{"compound": "Mg2SO", "space_group": "P4/mmm, #123", "system": "biaxial ε∥ = +0.5%, (001) plane", "method": "GGA-PBE", "theoretical smallest direct gap [eV]": 3.018}
{"compound": "ZrAl", "space_group": "P4/mmm, #123", "system": "+1.6% uniaxial strain parallel to [001]", "method": "EAM (force field)", "V/N [Å³ per atom]": 21}